Simulation summary

When Sc3CoIrSn [I4/mmm] is calculated with SevenNet-0 (machine-learned potential), the transverse speed of sound in a polycrystal is 1.947 km/s and the elastic Debye temperature is 247.0 K.

When AuCaMnSi2 [I-4m2, #119] is calculated with HSE03, the transverse speed of sound in a polycrystal is 2.844 km/s and the elastic Debye temperature is 354.3 K.

When TiTaSi2 [P2/m] is calculated with GGA-PBEsol, the transverse speed of sound in a polycrystal is 2.319 km/s and the elastic Debye temperature is 315.7 K.

When FeGa6Ru [Pmn21, #31] is calculated with B3LYP, the transverse speed of sound in a polycrystal is 3.081 km/s and the elastic Debye temperature is 392.9 K.

We ran SevenNet-l3i5 (machine-learned potential) on Mg3Zn2S4Te [P1] and found that its transverse speed of sound in a polycrystal is 2.479 km/s and its elastic Debye temperature is 288.2 K.

When Al3Fe4Si [P4/mmm, #123] is calculated with r²SCAN (remark: doubtful: it relaxed to a cell whose proportions differ from the given one's by over 8%), the transverse speed of sound in a polycrystal is 4.135 km/s and the elastic Debye temperature is 600.3 K.

When Sr2AgAuBi2 [Cm] is calculated with PET-MAD-S 1.6 (machine-learned potential), the transverse speed of sound in a polycrystal is 1.700 km/s and the elastic Debye temperature is 180.8 K.

When Pt2RhZn [Cmmm, #65] is calculated with rev-vdW-DF2, the transverse speed of sound in a polycrystal is 2.478 km/s and the elastic Debye temperature is 337.5 K.